{"compound": "Al2GeO5", "space_group": "Pnnm", "method": "r2SCAN meta-GGA", "mean Bader basin volume (Al) [Å³]": 3.4, "mean Bader basin volume (Ge) [Å³]": 7.4, "mean Bader basin volume (O) [Å³]": 14.7}
{"compound": "Ag5BiSe5", "space_group": "C2/m, no. 12", "method": "r2SCAN meta-GGA", "band centre from the Fermi level (filled shells, Se 4p) [eV]": -3.01}
{"compound": "Ag(VO)2(PO4)2", "space_group": "P2_1/c, no. 14", "method": "r²SCAN+U", "elastic constant (C46) [GPa]": -2.2}
{"compound": "ordered Ga0.25Al0.75", "space_group": "I4/mmm, no. 139", "method": "r2SCAN meta-GGA", "field gradient Vzz (Ga) [×10²¹ V/m²]": 0.98, "field gradient's asymmetry (Ga)": 0.00, "quadrupole coupling size (Ga) [MHz]": 4.04, "highest NQR line (Ga) [MHz]": 2.02}
{"compound": "Hf2Cu7", "space_group": "C2/m, no. 12", "method": "r2SCAN meta-GGA", "interband ε2 (0.5 eV)": 86, "interband ε2 (0.75 eV)": 51, "interband ε2 (1 eV)": 39, "interband ε2 (1.25 eV)": 38, "interband ε2 (1.5 eV)": 33, "interband ε2 (2 eV)": 19}
{"compound": "ordered Sc2Mg0.5Zn0.5Ir", "space_group": "R-3m, no. 166", "method": "r2SCAN meta-GGA", "shear modulus [GPa]": 40.1, "Young's modulus [GPa]": 108, "Poisson ratio": 0.35, "density [g/cm³]": 7.57, "hydrostatic bulk modulus [GPa]": 117, "universal anisotropy index": 0.23}
{"compound": "Ca3UZr2N6", "space_group": "C2/m, no. 12", "method": "r2SCAN meta-GGA", "mean Bader basin volume (Ca) [Å³]": 12.0, "mean Bader basin volume (U) [Å³]": 15.9, "mean Bader basin volume (Zr) [Å³]": 11.5, "mean Bader basin volume (N) [Å³]": 15.0}
{"compound": "BiSn5Te4", "space_group": "I4/mmm", "method": "r²SCAN+rVV10", "remark": "metallic, and in good metals electrons carry most of the heat", "bulk over shear modulus": 1.78, "longitudinal sound speed [km/s]": 3.47, "transverse sound speed [km/s]": 1.97, "mean sound speed [km/s]": 2.19, "Debye temperature [K]": 207, "minimum lattice thermal conductivity [W/(m K)]": 0.41}
{"compound": "C10H12O2", "space_group": "P-1", "method": "r²SCAN+rVV10", "mean Bader charge (C) [e]": 0.05, "mean Bader charge (H) [e]": 0.16, "mean Bader charge (O) [e]": -1.19}
{"compound": "Tb2O2S", "space_group": "P-3m1, no. 164", "method": "r2SCAN meta-GGA", "remark": "4f levels left out", "calculated least direct gap [eV]": 3.74}
{"compound": "NdCdPO", "space_group": "R-3m, no. 166", "method": "r2SCAN meta-GGA", "volume [Å³/atom]": 19.7}
{"compound": "NpCl2F5", "space_group": "P-1", "method": "r²SCAN+rVV10", "calculated band gap [eV]": 0.64}
{"compound": "Sr2AuGa2", "space_group": "C2/m", "method": "r2SCAN meta-GGA", "permittivity at 633 nm (ε1)": -6.3, "permittivity at 633 nm (ε2)": 17}
{"compound": "Ag5In2O6", "space_group": "P-31m, no. 162", "method": "r2SCAN meta-GGA", "states at the Fermi level [per eV per atom]": 0.45}
{"compound": "HgSnS", "space_group": "Cmcm, no. 63", "method": "r²SCAN+rVV10", "remark": "metallic, and in good metals electrons carry most of the heat", "bulk over shear modulus": 2.56, "longitudinal sound speed [km/s]": 2.35, "transverse sound speed [km/s]": 1.19, "mean sound speed [km/s]": 1.34, "Debye temperature [K]": 134, "minimum lattice thermal conductivity [W/(m K)]": 0.30}
{"compound": "Au13In2", "space_group": "P-1, no. 2", "method": "r2SCAN meta-GGA", "field gradient Vzz (In) [×10²¹ V/m²]": -6.42, "field gradient's asymmetry (In)": 0.74, "quadrupole coupling size (In) [MHz]": 120, "highest NQR line (In) [MHz]": 19.0}